Compound, Case, Theory, Remark, Result
the reaction Al(N(CH3)2)(CH3)2* → Al(CH3)2* + N(CH3)2* on Al/Sc-terminated Al3Sc(111), -, optB88-vdW//rev-vdW-DF2, the same calculation in rev-vdW-DF2 missed its lab check, forward activation barrier from the adsorbed reactant 0.66 eV; saddle-point energy with respect to the gaseous reactant -1.05 eV
the reaction O2* → 2 O* on Cu(111), -, rev-vdW-DF2, this method missed its lab check, forward activation barrier from the adsorbed reactant 0.09 eV; saddle-point energy with respect to the gaseous reactant -0.90 eV
CH₃Cl* decomposition to CH₃* + Cl* on the Si termination of C49-TiSi₂(021) in the a < c < b cell setting, -, optB88-vdW//rev-vdW-DF2, the same calculation in rev-vdW-DF2 missed its lab check, forward activation barrier from the adsorbed reactant 0.45 eV; saddle-point energy with respect to the gaseous reactant 0.12 eV
reaction tmm* → CH2C(CH)CH2* + H* on Ru/Si-terminated CsCl-type RuSi(110), tmm: trimethylenemethane, rev-vdW-DF2, this method missed its lab check, forward activation barrier from the adsorbed reactant 1.08 eV
H dissociation step AlH(N(CH₃)₃)(ad) → Al(N(CH₃)₃)(ad) + H(ad) on the Al/Ni-terminated NiAl(110) slab, -, r²SCAN+rVV10//rev-vdW-DF2, the same calculation in rev-vdW-DF2 missed its lab check, forward activation barrier from the adsorbed reactant 0.13 eV
the reaction Rh(C2H4)(acac)* → Rh(acac)* + C2H4* on Rh(111), acac: acetylacetonate, optB88-vdW//rev-vdW-DF2, the same calculation in rev-vdW-DF2 missed its lab check; the saddle has no imaginary mode on a rigid slab, forward activation barrier from the adsorbed reactant 0.24 eV
dissociation step Mo(NH₂)F₂(ad) → MoF₂(ad) + NH₂(ad) on β-Mo₂N(001) with mixed Mo/N termination, -, rev-vdW-DF2, this method missed its lab check, forward activation barrier from the adsorbed reactant 0.83 eV
reaction Co(tmeda)Cl2* → Co(CH3N(CH2)CH2CH2N(CH3)CH3)Cl2* + H* on Si-terminated CoSi2(111), tmeda: tetramethylethylenediamine, rev-vdW-DF2, this method missed its lab check, forward activation barrier from the adsorbed reactant 0.96 eV; saddle-point energy with respect to the gaseous reactant -1.01 eV
the reaction AlHF* → AlH* + F* on Al-terminated Al3Ta(110), -, r²SCAN+rVV10//rev-vdW-DF2, the same calculation in rev-vdW-DF2 missed its lab check; the top lies below the separated reactants or products, forward activation barrier from the adsorbed reactant 0.68 eV
the reaction star-C4* → CCC* + C* on Si-terminated NiSi2(111), star-C4: three bare carbon atoms around a fourth, optB88-vdW//rev-vdW-DF2, "the same calculation in rev-vdW-DF2 missed its lab check; the surface itself rearranges; the barrier may be far too high, as the path may not begin at the reactant's lowest pose", forward activation barrier from the adsorbed reactant 0.93 eV
the reaction Al(N(CH3)2)3Cl* → Al(N(CH3)2)3* + Cl* on Al-terminated γ-TiAl(110), -, r²SCAN+rVV10//rev-vdW-DF2, the same calculation in rev-vdW-DF2 missed its lab check; the slab's lower magnetic state isn't used, forward activation barrier from the adsorbed reactant 1.03 eV
Ir(211): cyclo[CCCH₂CH₂CCCH₂CH₂]* → cyclo[CCCH₂CH₂CCCH₂CH]* + H*, -, RPBE//rev-vdW-DF2, -, forward activation barrier from the adsorbed reactant 0.67 eV
*SiHCl₃ → *SiCl₃ + *H over W(110), -, optB88-vdW//rev-vdW-DF2, the same calculation in rev-vdW-DF2 missed its lab check; it probably has a faster way to split; the saddle is mainly another motion than the bond's breaking, forward activation barrier from the adsorbed reactant 0.11 eV; saddle-point energy with respect to the gaseous reactant -0.47 eV
*CH₃O → *HCHO + *H over Mo(111), -, rev-vdW-DF2, this method missed its lab check, forward activation barrier from the adsorbed reactant 0.64 eV
CH₃NH(a) → CH₃N(a) + H(a) on NiSi(111)-Ni/Si, -, rev-vdW-DF2, this method missed its lab check, forward activation barrier from the adsorbed reactant 0.73 eV
reaction Ni(NO)* → Ni* + NO* on Ni-terminated δ-Ni2Si(100) (axes b < a < c), -, rev-vdW-DF2, this method missed its lab check; an earlier saddle may be higher, forward activation barrier from the adsorbed reactant 0.39 eV